Computed values

Compound & System & Method & Remark & Stable defect charge with Fermi energy at the valence band top of β-Ga$_2$O$_3$ [e] & Most stable charge state q with Fermi level at the conduction-band minimum of β-Ga$_2$O$_3$ [e] \\
\hline
oxygen vacancy near the a-SiO$_2$/β-Ga$_2$O$_3$($\bar{2}$01) interface & distance to interface 2 = 3.1 Å, in a-SiO$_2$, Si coordination number 2 & TASK & one site in one model; shallow levels aren't counted; includes a wider rearrangement of the stack; its rebonding leaves an atom further out short of a bond & 2 & 0.00 \\